At the EAM (force field) level, Ti<sub>4</sub>W<sub>5</sub> (space group No. 164) (+2% biaxial strain in the (10-10) plane, other dimensions held) shows an energy relative to the unstrained cell of 20.87 meV/atom and a mean in-plane stress, positive in tension of 9.781 GPa. According to GGA-PBEsol, CaAu2Sn7 (space group I4/mmm) (+2.25% uniaxial strain along [001], other dimensions held) (remark: doubtful) has an energy relative to the unstrained cell of 2.609 meV/atom. At the GGA-PBEsol level, LuZnPO (space group No. 166) (+1.2% uniaxial strain along [0001]) shows an energy relative to the unstrained cell of 1.172 meV/atom and a uniaxial stress, positive in tension of 2.090 GPa. At the PET-OMat-S (machine-learned potential) level, monoclinic aluminum orthoniobate (+0.8% uniaxial strain along [010]) shows an energy relative to the unstrained cell of 0.562 meV/atom and a uniaxial stress, positive in tension of 1.752 GPa. According to PET-OMat-S (machine-learned potential), Rh<sub>4</sub>CuAl<sub>5</sub> (space group No. 123) (+1.2% biaxial strain in the (001) plane) has an energy relative to the unstrained cell of 2.459 meV/atom and a mean in-plane stress, positive in tension of 2.358 GPa. At the PET-OMAD-S (machine-learned potential) level, chalcopyrite cadmium germanium diphosphide (+2.4% biaxial strain in the (110) plane) shows an energy relative to the unstrained cell of 10.49 meV/atom and a mean in-plane stress, positive in tension of 3.103 GPa. At the r²SCAN+rVV10 level, GeSbTe<sub>3</sub> (space group No. 11) (+2.25% shear strain between [010] and [100]) shows an energy relative to the unstrained cell of 0.964 meV/atom and a shear stress of 0.320 GPa. According to PET-MAD-S 1.6 (machine-learned potential), high-pressure clinoenstatite (MgSiO3) (space group C2/c) (+1% biaxial strain in the (100) plane) has an energy relative to the unstrained cell of 1.499 meV/atom and a mean in-plane stress, positive in tension of 2.314 GPa. According to r²SCAN+D3(BJ), silicon(II) sulfide (space group No. 36) (+2.25% uniaxial strain along [100]) has an energy relative to the unstrained cell of 5.761 meV/atom and a uniaxial stress, positive in tension of 3.690 GPa. According to MACE-MPA-0 (machine-learned potential), Pb5S2SeTe2 (space group I4mm) (+2.4% biaxial strain in the (110) plane) has an energy relative to the unstrained cell of 7.976 meV/atom and a mean in-plane stress, positive in tension of 1.551 GPa. At the PET-OMat-S (machine-learned potential) level, barium iron tantalate (space group No. 123) (-1.6% biaxial strain in the (001) plane) (remark: not the ground state) shows an energy relative to the unstrained cell of 7.084 meV/atom and a mean in-plane stress, positive in tension of -5.263 GPa. At the MACE-MPA-0 (machine-learned potential) level, Co<sub>7</sub>Ag (space group No. 187) (+2.4% uniaxial strain along [11-20]) shows an energy relative to the unstrained cell of 3.778 meV/atom and a uniaxial stress, positive in tension of 4.029 GPa. According to EAM (force field), L10 NiFe (space group No. 123) (-1.5% uniaxial strain along [100]) (remark: not the ground state) has an energy relative to the unstrained cell of 1.879 meV/atom and a uniaxial stress, positive in tension of -4.050 GPa. According to non-SCC DFTB (tight binding), moganite (SiO2) (space group C2/c) (+1.5% uniaxial strain along [100]) has an energy relative to the unstrained cell of 0.546 meV/atom and a uniaxial stress, positive in tension of 0.921 GPa. At the GGA-PBEsol level, sodium hexafluorotantalate (space group No. 225) (+2% biaxial strain in the (111) plane) shows an energy relative to the unstrained cell of 0.866 meV/atom and a mean in-plane stress, positive in tension of 0.399 GPa. At the GFN1-xTB (tight binding) level, Mo<sub>2</sub>SSe<sub>3</sub> (space group No. 156) (+3% biaxial strain in the (0001) plane) (remark: doubtful: it relaxed to a cell whose proportions differ from the given one's by over 8%) shows an energy relative to the unstrained cell of 16.75 meV/atom and a mean in-plane stress, positive in tension of 4.374 GPa. According to SevenNet-l3i5 (machine-learned potential), wolframite-type nickel(II) molybdate (-2% biaxial strain in the (001) plane) has an energy relative to the unstrained cell of 5.651 meV/atom and a mean in-plane stress, positive in tension of -4.164 GPa. According to SevenNet-0 (machine-learned potential), UFeGa<sub>5</sub> (space group No. 123) (+1% uniaxial strain along [110]) has an energy relative to the unstrained cell of 0.399 meV/atom and a uniaxial stress, positive in tension of 0.740 GPa. According to PBEsol+D3(BJ), Mg2C (space group Fm-3m) (-1% uniaxial strain along [111]) has an energy relative to the unstrained cell of 0.704 meV/atom and a uniaxial stress, positive in tension of -1.697 GPa. According to r²SCAN, alpha-cristobalite germanium(IV) oxide (space group No. 92) (-1% uniaxial strain along [100]) has an energy relative to the unstrained cell of 0.347 meV/atom and a uniaxial stress, positive in tension of -0.391 GPa. According to PET-MAD-S 1.6+D3(BJ) (machine-learned potential), Hf<sub>4</sub>SnS<sub>3</sub>Se<sub>7</sub> (space group No. 156) (-1.6% uniaxial strain along [1-100]) has an energy relative to the unstrained cell of 2.230 meV/atom and a uniaxial stress, positive in tension of -1.841 GPa. At the PET-OMAD-S (machine-learned potential) level, Fe2CoAl2Ga2 (space group Fmmm) (-1.5% biaxial strain in the (001) plane) shows an energy relative to the unstrained cell of 7.039 meV/atom and a mean in-plane stress, positive in tension of -6.102 GPa. At the r²SCAN level, AuBe5-type UNi<sub>5</sub> (+1% biaxial strain in the (001) plane) shows an energy relative to the unstrained cell of 2.079 meV/atom and a mean in-plane stress, positive in tension of 2.661 GPa. At the GGA-PBEsol level, Cd<sub>2</sub>Zn<sub>3</sub>S<sub>2</sub>Te<sub>3</sub> (space group No. 160) (+2% biaxial strain in the (0001) plane, other dimensions held) shows an energy relative to the unstrained cell of 6.919 meV/atom and a mean in-plane stress, positive in tension of 2.189 GPa. According to r²SCAN+SOC, Sn<sub>3</sub>Ge<sub>2</sub>Si<sub>7</sub> (space group No. 156) (+1% biaxial strain in the (11-20) plane) has an energy relative to the unstrained cell of 2.477 meV/atom and a mean in-plane stress, positive in tension of 1.634 GPa. At the GGA-PBEsol level, In2Ga3P4As (space group Cm) (+2% uniaxial strain along [100]) shows an energy relative to the unstrained cell of 3.334 meV/atom and a uniaxial stress, positive in tension of 2.424 GPa. According to MEAM (force field), MnFe<sub>6</sub>Co (space group No. 123) (+0.75% uniaxial strain along [001]) has an energy relative to the unstrained cell of 0.272 meV/atom and a uniaxial stress, positive in tension of 0.971 GPa. According to GGA-PBEsol, NbP2 (space group C2/m) (+1% biaxial strain in the (001) plane) has an energy relative to the unstrained cell of 3.073 meV/atom and a mean in-plane stress, positive in tension of 3.132 GPa. According to r²SCAN, Nb<sub>15</sub>V (space group No. 65) (+6.75% shear strain between [001] and [100]) (remark: doubtful) has an energy relative to the unstrained cell of 4.872 meV/atom. At the OFR2 level, CaInAlSe4 (space group I-4) (+1% biaxial strain in the (100) plane) shows an energy relative to the unstrained cell of 0.613 meV/atom and a mean in-plane stress, positive in tension of 0.435 GPa. At the PET-OMAD-S (machine-learned potential) level, In<sub>2</sub>Al<sub>4</sub>AsPSb<sub>4</sub> (space group No. 8) (+2.25% shear strain between [001] and [010]) shows an energy relative to the unstrained cell of 1.108 meV/atom and a shear stress of 0.555 GPa. At the BLYP+D3(BJ) level, PNO<sub>2</sub>F<sub>6</sub> (space group No. 12) (+2% biaxial strain in the (001) plane, other dimensions held) shows an energy relative to the unstrained cell of 2.364 meV/atom and a mean in-plane stress, positive in tension of 1.521 GPa.